DFT results

RbAgCl3 in C2/c / SevenNet-l3i5 (machine-learned potential) (remark: doubtful: it relaxed to a cell whose proportions differ from the given one's by over 8%) / elastic Debye temperature: 158.2 K
Sn3Ge8Si in P3m1, As substituting for Si, 1 in 4 / r2SCAN+D3(BJ)-ATM (remark: doubtful: the moment doesn't fit the electron count, so bands are partly filled on this k-mesh) / net spin moment of the cell: 0.774 μB / largest spin moment on one atom: 0.070 μB
CaPdAs2 in P21/m, #11, neutral vacancy on the calcium sublattice, 32-atom cell, from the pure elements / AM05 (remark: doubtful: it includes the strain energy of another functional's geometry) / defect formation energy: 3.37 eV
MgHfPtZn in F-43m, #216 / SCAN+rVV10 / density of states within about 0.2 eV of the Fermi level: 0.421 states/eV per atom / mean Fermi velocity: 4.549 10⁵ m/s
Ti3Pt2Si3 in Cmcm, #63, substitutional tantalum on the titanium site (15-fold site), 1 in 18 / DFT-PBEsol / substitution energy: 0.55 eV
Mo3ReS7Te in Pm, neutral S vacancy (site 2 of 7), 24-atom cell, from the pure elements / DFT-r2SCAN (remark: doubtful: it includes the strain energy of another functional's geometry) / defect formation energy: 3.30 eV
CeO in Fm-3m, #225, neutral vacancy on the cerium sublattice, 32-atom cell / DFT-r2SCAN / mean outward shift of the defect site's first shell of neighbours: 0.051 Å / largest shift of a host atom: 0.051 Å
CaAu2In2 in P-1, #2, substitutional cadmium on the indium site (5-fold site), 1 in 12 / DFT-HSE06 / density of states within about 0.4 eV of the Fermi level: 0.236 states/eV per atom
EuCuSb in P63/mmc, #194 / DFT-r2SCAN / largest spin moment on one atom: 6.925 μB
Sn4SbP2(11-20) surface in R-3m, #166, 10.2 Å film / DFT-r2SCAN / density of states within about 0.2 eV of the Fermi level: 0.318 states/eV per atom
In3S4 in I41/amd, #141, substitutional tungsten on the indium site (6-fold site), 1 in 12 / DFT-HSE06 / density of states within about 0.4 eV of the Fermi level: 0.206 states/eV per atom
Ga4BP4Sb in R3m / DFT-PBEsol / bulk modulus: 82 GPa
Cr3Fe3GeAs2 in P31m, #157, substitutional gold on the iron site, 1 in 9 / DFT-HSE06 (remark: doubtful: it relaxed to a cell whose proportions differ from the given one's by over 8%) / density of states within about 0.4 eV of the Fermi level: 0.208 states/eV per atom / spin polarisation near the Fermi level: 45.46 % / net spin moment of the cell: 53 μB / largest spin moment on one atom: 3.683 μB
CaPdBi, (100) film, about 11 Å thick (on the ordered crystal's own axes), with Zn for the outermost Bi / DFT-PBEsol / mean distance to the nearest neighbour: 2.742 Å / height between the outermost atoms: 10.48 Å / distance from a replaced site to the nearest atom of the rest of the film: 2.499 Å
KHSe3 in P-1 / PET-OMat-S (machine-learned potential) (remark: doubtful: it relaxed to a cell whose proportions differ from the given one's by over 8%) / volume: 30.5 Å³ per atom
NbMo3S2Se6 in P-6m2, #187, substitutional iodine on the selenium site (site 3 of 3), 1 in 18 / GAM (remark: doubtful: it includes the strain energy of another functional's geometry) / substitution energy: 1.59 eV
HfVO4 in P2/c, (010) surface, 5.1 Å film / MACE-MPA-0 (machine-learned potential) / surface energy: 0.50 J/m²
La3Ga3Al in P-1, #2, neutral vacancy on the lanthanum sublattice (next to 7 Ga and 4 La), 28-atom cell, from the pure elements / DFT-PBEsol / defect formation energy: 2.78 eV
YbRu2Ge2(100) surface in I4/mmm, #139, 6.3 Å film / DFT (LDA) (remark: doubtful) / density of states within about 0.2 eV of the Fermi level: 0.660 states/eV per atom
Nb5Se4 in I4/m, #87, substitutional gallium on the niobium site (7-fold site), 1 in 15 / DFT-PBEsol / substitution energy: 1.74 eV
Zr5Ti4Ir4(110) surface in I4/m, #87, 14.9 Å film / DFT-r2SCAN / mean distance to the nearest neighbour: 2.634 Å / distance between the film's outermost nuclei: 14.32 Å / shortest distance between two atoms: 2.524 Å
Hf2S3Se in Pm, #6, sheet, 1 layer / GW (G0W0@r2SCAN) / calculated smallest direct gap: 2.478 eV
Cs2BeO2 in C2/m, #12, neutral vacancy on the cesium sublattice (5-fold site), 30-atom cell / DFT-PBEsol / net spin moment of the cell: 1 μB / largest spin moment on one atom: 0.164 μB
Fe3Ge2 in R-3m, #166 / DFT-PBEsol / bulk modulus: 169 GPa